First-principles data

## Ga2Mg3N4 in P42/n, no. 86
r²SCAN results
formation energy: -0.73 eV atom⁻¹

## TaInS4 in P1, no. 1
r2SCAN+rVV10 results
largest local moment: 0.32 μ_B
saturation magnetisation μ_0M_s: 0.00 T
unsigned degree of spin polarisation at E_F: 0.00 %
energy advantage of parallel spin alignment over the best alternative arrangement: -27 meV per magnetic atom

## YNi2C2 in Pm
r²SCAN results
remark: the magnetic order is undecided
magnetic moment: 0.07 μ_B/atom

## Ga2SiN3 in P21/c, no. 14
r²SCAN results
magnetic moment: 0.00 μ_B/atom

## Ni2NbHf in P4/mmm, no. 123
r²SCAN results
formation energy: -0.18 eV atom⁻¹

## Ga3Co4Fe in P4/mmm, no. 123
the RPA on formation and cohesion (on r2SCAN's orbitals) results
remark: from ferromagnetic hcp Co
random-phase-approximation (RPA) formation energy: -0.22 eV atom⁻¹

## In2CuLiTe4 in I-4, no. 82
r2SCAN+rVV10 results
magnetic moment: 0.00 μ_B/atom

## W2CsO2N3 in P321, no. 150
HSEsol results
calculated E_g^dir: 3.34 eV
mass density: 6.05 g cm⁻³

## ZrB8 in P-3m1
r²SCAN results
cell volume per atom: 8.4 Å³ per atom

## AuFeZnSe3 in P1, no. 1
r2SCAN+rVV10 results
magnetic moment: 0.01 μ_B/atom

## Mg3Li5GeN5 in P1, no. 1
HSE06 results
calculated E_gap: 3.52 eV

## V2YLiO6 in P42/nmc, no. 137
r²SCAN results
formation energy: -2.91 eV atom⁻¹